DFT results

At the TASK level, interstitial O near the interface of amorphous HfO2 on amorphous In3GaZn2O8 (0.9 Å into the amorphous HfO2 from interface 1, bonded to 2 Hf + 1 O at charge +1, bonded to 1 Hf + 1 In + 1 Zn at charge -2) (remark: one site in one model; a metastable level in HSE06; the same calculation in HSE06 missed its lab check) shows a 0/-1 trap level above the valence band edge of amorphous In3GaZn2O8 of 0.66 eV and a -1/-2 trap level above the valence band edge of amorphous In3GaZn2O8 of 0.32 eV.